DFT results

r²SCAN+rVV10 predicts that a free-standing (101) film of 8 cation layers cut from polar orthorhombic (Pca21) HfO2 (polar axis c, in-plane lattice relaxed, with areas as cut, with 1 × (OH⁻ added on the positive face and H⁺ added on the negative face) per 36 Å² cell) (remark: not checked against measurements; rough, as the bare film leaves this phase) has a ΔE per surface charge pair added by H$_2$O uptake, vs. the bare slab (negative if favorable) of -0.286 eV.